First-principles data

formula, space group, system, method, remark, result
stannite CdCu2SiTe4, I-42m, "antimony incorporated on the cadmium sublattice, 1 in 4", DFT (LDA), doubtful, total spin magnetic moment of the cell 0.160 μ_B; maximum local spin moment 0.084 μ_B
ordered Sr0.5Ca0.5CuF4, I-4, "neutral lithium interstitial, 24-atom cell", r²SCAN+D3(BJ), -, total spin magnetic moment of the cell 3 μ_B; maximum local spin moment 0.673 μ_B
SnS2, Fd-3m, "Fe substituting for Sn, 6.25% Fe", r²SCAN+rVV10, -, total spin magnetic moment of the cell 2 μ_B; maximum local spin moment 2.108 μ_B
La3Mn2Sb3O14, R-3m, "Sn substituting for Sb, 1 in 6", r²SCAN+rVV10, -, total spin magnetic moment of the cell 19 μ_B; maximum local spin moment 4.242 μ_B
Co8Mn3Si5, Pm-3m, "iron incorporated on the manganese sublattice, 1 in 6", DFT-PBEsol, -, total spin magnetic moment of the cell 34.91 μ_B; maximum local spin moment 3.082 μ_B
Cl3KMn, P-1, "neutral chlorine vacancy (site 1 of 3), 30-atom cell", r²SCAN+rVV10, -, total spin magnetic moment of the cell 1 μ_B; maximum local spin moment 4.387 μ_B
β-AlCl4Cu, -, "sulfur incorporated on the chlorine sublattice (site 1 of 4), 1 in 16", DFT-r2SCAN, -, total spin magnetic moment of the cell 1.003 μ_B; maximum local spin moment 0.311 μ_B
Sr2MnS2F2, P-4m2, "neutral Mn-on-Sr antisite, 28-atom cell", DFT-PBEsol, -, total spin magnetic moment of the cell 5 μ_B; maximum local spin moment 4.339 μ_B
BaCaPb, Pnma, "indium incorporated on the lead sublattice, 1 in 8", DFT-PBEsol, doubtful, total spin magnetic moment of the cell 0.248 μ_B; maximum local spin moment 0.039 μ_B
Al2Ga4N5P, R3, "carbon incorporated on the nitrogen sublattice (site 3 of 3), 1 in 10", DFT-PBEsol, "doubtful: the moment doesn't fit the electron count, so bands are partly filled on this k-mesh", total spin magnetic moment of the cell 0.747 μ_B; maximum local spin moment 0.149 μ_B
2H-CrS2, P63/mmc, "neutral Cr vacancy, 24-atom cell", rVV10, -, total spin magnetic moment of the cell 2 μ_B; maximum local spin moment 0.700 μ_B
AsClSe, -, "neutral chlorine vacancy in a sheet, 36-atom cell", DFT-PBEsol, doubtful, total spin magnetic moment of the cell 0.967 μ_B
ordered In0.625Al0.375As, Pm, "neutral arsenic vacancy (site 8 of 8), 32-atom cell", HISS, doubtful, total spin magnetic moment of the cell 0.500 μ_B; maximum local spin moment 0.053 μ_B
O6Ti2U, C2/m, "bismuth incorporated on the titanium sublattice, 1 in 8", DFT-HSE06, -, total spin magnetic moment of the cell 7 μ_B; maximum local spin moment 1.624 μ_B
In2S3, R-3c, "antimony incorporated on the sulfur sublattice, 1 in 24", PBEsol+D3, -, total spin magnetic moment of the cell 1.003 μ_B; maximum local spin moment 0.198 μ_B
rutile GeO2, P42/mnm, "Mo substituting for Ge, 1 in 16", r²SCAN+D3(BJ), -, total spin magnetic moment of the cell 2 μ_B